Computed values

EuSO4 (Cmcm, no. 63) by HSE06 hybrid DFT => Eg (HSE06) 3.64 eV